crystal; space group; system; functional; remark; result
Cu2O; Pn-3m; Cl on O's site next to interstitial H, charge -2, atom: Cu with 1 H at 1.76 Å, 1 O at 2.04 Å and 4 Cu at 2.45 to 2.64 Å, 1.4 Å from the defect; r²SCAN; -; "ground-state Bader charge of Cu 0.29 e; change in Cu Bader charge relative to the perfect crystal -0.26 e"
bare Cu(111); -; "surface Cu atom (bonded to 9 Cu, and to N of the adsorbate; 0.3 Å above the adsorbate-free surface's top heavy atom; one of 2 alike) beside intact adsorbed Zr(NMe2)4, coverage 0.67 per nm²"; r²SCAN on r²SCAN+rVV10 geometries; -; "ground-state Bader charge of Cu 0.09 e; Bader atomic charge q(Cu) in the core-hole final state, hole charge counted 0.59 e"
Si(100)-(2×1), with one H on each dimer atom; -; "Cu atom (in C5H12CuNO; bonded to O and N, and to 2 Si of the surface) of the adsorbed product of the step Si-H* + Cu(dmap)2 → Si-Cu(dmap)* + Hdmap (dmap = 1-dimethylamino-2-propoxo), coverage 0.85 per nm²"; r²SCAN on r²SCAN+rVV10 geometries; the product may have lower forms; "ground-state Bader charge of Cu 0.35 e; Bader atomic charge q(Cu) in the core-hole final state, hole charge counted 0.86 e; local spin moment ms(Cu) in the ground state 0.17 μB; m_spin at the Cu site (core hole present) 0.04 μB; number of electrons gained by the adsorbate on core-hole formation from Bader analysis, which overestimates the charge transfer 0.42"